First-principles data

Formula  Symmetry  Case  Method  Result
C11b MoGe₂  -  cadmium substitutional on molybdenum (Cd(Mo)), sublattice concentration 1/9  HSE12  DOS near E_F (about ±0.4 eV) 0.193 states/eV per atom
ordered Mg₀.₅Zn₁.₅CuO₃  P31m  -  DFT-r2SCAN  DOS near E_F (about ±0.4 eV) 0.329 states/eV per atom; degree of spin polarisation around E_F -81.20 %; maximum site-projected spin moment 0.649 μ_B
ScMnGe  P4/nmm  Fe substituting for Mn, 1 in 8  DFT-PBEsol  DOS near E_F (about ±0.4 eV) 0.771 states/eV per atom; degree of spin polarisation around E_F -13.19 %; total spin magnetic moment of the cell 16.33 μ_B; maximum site-projected spin moment 2.156 μ_B
NbMo₇  R3̄m  zirconium substitutional on niobium (Zr(Nb)), sublattice concentration 1/4  DFT-PBEsol  DOS near E_F (about ±0.4 eV) 0.540 states/eV per atom
ordered Hf₀.₅Ti₀.₅NbO₄  Pm  selenium substitutional on oxygen (Se(O)) (site 1 of 8), sublattice concentration 1/16  DFT-HSE06  DOS near E_F (about ±0.4 eV) 0.045 states/eV per atom
Ir₄CuAuZn₆  C2/m  -  HISS  DOS near E_F (about ±0.4 eV) 0.152 states/eV per atom; highest Gamma-point phonon wavenumber of the calculated cell 254.9 cm-1
Nb6WIr  Amm2  Sn substituting for Nb (site 2 of 4), 16.7% Sn  DFT-r2SCAN  DOS near E_F (about ±0.4 eV) 0.709 states/eV per atom
VMoPt₄Si₆  Pm  -  DFT-r2SCAN  DOS near E_F (about ±0.4 eV) 0.215 states/eV per atom
TiAl3-type Pd₃In  I4/mmm  -  DFT-PBEsol  DOS near E_F (about ±0.4 eV) 0.579 states/eV per atom
Au₃In₄Bi₃  P3m1  -  HISS  DOS near E_F (about ±0.4 eV) 0.333 states/eV per atom
CoNi₅PdSb  I2₁2₁2₁  -  DFT-r2SCAN  DOS near E_F (about ±0.4 eV) 1.022 states/eV per atom; degree of spin polarisation around E_F -67.91 %; maximum site-projected spin moment 2.168 μ_B
Sr₂Ag₃ZnAl₄  C222  -  r²SCAN+SOC  DOS near E_F (about ±0.4 eV) 0.434 states/eV per atom